At the TM level, Sn2Ir2Mg(10-10) (P-3m1) (11.6 Å slab) (remark: doubtful: it includes the strain energy of another functional's geometry) shows an E_surf of 1.8 J m-2. At the SevenNet-0 (machine-learned potential) level, ordered Ba0.25Ca0.75MgBi2 (I4mm) shows a vt (polycrystal) of 1.200 km/s and a ΘD (elastic) of 126.1 K. At the DFT (r2SCAN) level, the (100) surface of CrRh2Co (I4/mmm) (3.7 Å film) shows a net magnetic moment μ of 1.6 μB per atom. At the DFT (r2SCAN) level, TaZnAl2 (P4/mmm) shows a near-Fermi-level density of states (DOS, window half-width ≈ 0.4 eV) of 0.378 states/eV per atom.